crystal  case  theory  remark  core-level In 3d binding-energy shift (relative to its element's mean in the defect-free film) [eV]
amorphous multicomponent oxide with In, Ga and Zn cations in a mole ratio of 5:1:6  In atom (with a share of the trapped electrons; neighbours O at 2.11, 2.13, 2.16 and 2.65 Å; nearest metal In at 2.78 Å; 4.52 Å from the defect) at interstitial H (charge -1; as a hydroxyl; nearest metals Zn at 2.4 Å, In at 2.6 Å, In at 2.8 Å, In at 2.9 Å and In at 3.1 Å)  r²SCAN ΔSCF  not checked against measurements; a learned potential made the glass; metals trap two of the electrons, and in HSE06 such forms are almost never as stable as charge +1; includes a lasting rearrangement of the glass; without the cell's charged background, about 0.2 eV higher per unit of positive charge  -0.20